Calculations on AlKO<sub>4</sub>Ti (space group I-4) with r2SCAN yield an enthalpy of formation of -3.02 eV atom⁻¹.
With r2SCAN, we obtain for As<sub>4</sub>Cs<sub>7</sub>Fe<sub>4</sub>I<sub>5</sub> (space group P4/mmm) an enthalpy of formation of -1.03 eV atom⁻¹.
Calculations on I<sub>9</sub>In<sub>4</sub>Rb<sub>5</sub> (space group P4) with r2SCAN yield an enthalpy of formation of -1.15 eV atom⁻¹.
Calculations on As<sub>2</sub>Cr<sub>4</sub>Zr (space group P4<sub>2</sub>/mnm) with r2SCAN yield an enthalpy of formation of -0.32 eV atom⁻¹.
With r²SCAN+U, we obtain for F<sub>6</sub>MoV (space group P312) an enthalpy of formation of -2.98 eV atom⁻¹.
With r2SCAN, we obtain for IrMn<sub>3</sub>Sc<sub>2</sub> (space group P6<sub>3</sub>/mmc) an enthalpy of formation of -0.45 eV atom⁻¹.
With r²SCAN+U, we obtain for FeLi<sub>2</sub>O<sub>3</sub> (space group P3<sub>1</sub>) an enthalpy of formation of -1.84 eV atom⁻¹.
Calculations on Bi<sub>2</sub>Sr (space group Cmcm) with r2SCAN yield an enthalpy of formation of -0.70 eV atom⁻¹.
With r²SCAN+rVV10, we obtain for La<sub>4</sub>O<sub>4</sub>Se<sub>3</sub> (space group Amm2) (treated as non-magnetic) an enthalpy of formation of -3.16 eV atom⁻¹.
Calculations on AsLaTe (space group Pnma) with PBE yield an enthalpy of formation of -1.30 eV atom⁻¹.
Calculations on BaCuLi<sub>3</sub>Se<sub>3</sub> (space group Cmme) with r²SCAN+rVV10 yield an enthalpy of formation of -1.40 eV atom⁻¹.
Calculations on CEuMo<sub>2</sub>Si<sub>2</sub> (space group P4/mmm) with r2SCAN yield an enthalpy of formation of -0.42 eV atom⁻¹.
With PBE, we obtain for AlLiN<sub>4</sub>W<sub>2</sub> (space group P-3m1) an enthalpy of formation of -0.75 eV atom⁻¹.
Calculations on Al<sub>2</sub>Mn (space group I4/mmm) (treated as non-magnetic) with r2SCAN yield an enthalpy of formation of -0.06 eV atom⁻¹.
Calculations on O<sub>7</sub>V<sub>2</sub>Y<sub>2</sub> (space group Fd-3m) with r2SCAN yield an enthalpy of formation of -3.25 eV atom⁻¹.
Calculations on MgSbZn (space group P-3m1) with HSE06 yield an enthalpy of formation of -0.19 eV atom⁻¹.
Calculations on CsKH2 (space group P3m1) with r²SCAN+rVV10 yield an enthalpy of formation of -0.22 eV atom⁻¹.
Calculations on CdSe<sub>4</sub>SnTl<sub>2</sub> (space group Cmcm) with r²SCAN+rVV10 yield an enthalpy of formation of -0.56 eV atom⁻¹.
With r2SCAN, we obtain for hexagonal CoNiP (space group P-62m) an enthalpy of formation of -0.42 eV atom⁻¹.
Calculations on MoNi<sub>2</sub>O<sub>6</sub> (space group P-31m) with r²SCAN+U yield an enthalpy of formation of -1.27 eV atom⁻¹.
With r2SCAN, we obtain for Al<sub>2</sub>CdGeN<sub>4</sub> (space group Pmn2<sub>1</sub>) an enthalpy of formation of -0.84 eV atom⁻¹.
With r2SCAN, we obtain for RuSn (space group P2<sub>1</sub>3) an enthalpy of formation of -0.04 eV atom⁻¹.
With r²SCAN+rVV10, we obtain for CaNa<sub>2</sub>Sb<sub>2</sub> (space group P4<sub>2</sub>/mnm) an enthalpy of formation of -0.68 eV atom⁻¹.
With r²SCAN+rVV10, we obtain for K4CrSe2Cl3 (space group R-3m) an enthalpy of formation of -1.78 eV atom⁻¹.